Simulation summary

Q: What does DFT (LDA) give for a 2D sheet of IrCo<sub>3</sub>Te<sub>8</sub> in C2/m, #12 (2L) (remark: doubtful)?
A: The workfunction is 5.0 eV.

Q: What does DFT (LDA) give for a Zr<sub>Y</sub> center in YScB<sub>4</sub> in P6/mmm, #191 (site fraction 1/9)?
A: The density of electronic states g(E) within roughly 0.4 eV on either side of the Fermi level is 0.317 states/eV per atom.

Q: What does TASK give for CsBaIrH<sub>6</sub> in F-43m, #216?
A: The calculated widest band gap in the vicinity of the Fermi level is 4.206 eV and the calculated E<sub>gap</sub> (HOMO-LUMO) is 4.206 eV.

Q: What does MS-PBEl give for Sc<sub>5</sub>Sb<sub>4</sub>Bi in Immm, #71?
A: The density of electronic states g(E) within roughly 0.4 eV on either side of the Fermi level is 0.185 states/eV per atom.

Task: estimate the MS-B86bl result for a Sc<sub>Zr</sub><sup>0</sup> center in Sc<sub>4</sub>ZrCu<sub>5</sub> in P4/mmm, #123 (40-atom supercell, elemental reference states) (remark: doubtful: it includes the strain energy of another functional's geometry).
Answer: E<sub>form</sub> -0.3 eV

When Cu0.2Au0.8 (alloy) is measured, the mean surface energy is 1.14 J/m² (1123 K).
Task: estimate the DFT-HSE06 result for the (100) surface plane of Au<sub>4</sub>Cu in I4/m, #87 (t<sub>film</sub> = 9.6 Å) (remark: doubtful: it includes the strain energy of another functional's geometry).
Answer: surface formation energy 1.2 J m⁻²

Q: What does N12 give for VIr<sub>2</sub>Te<sub>3</sub>Se<sub>3</sub> in Cm, #8 (remark: doubtful: it includes the strain energy of another functional's geometry)?
A: The enthalpy of formation is -0.3 eV atom⁻¹.

Task: estimate the SevenNet-0 (machine-learned potential) result for a v<sub>V</sub><sup>0</sup> center (next to 1 Co and 13 V) in V<sub>8</sub>Co in I4/mmm, #139 (27-atom cell, Co-rich growth conditions).
Answer: E<sub>form</sub> 2.0 eV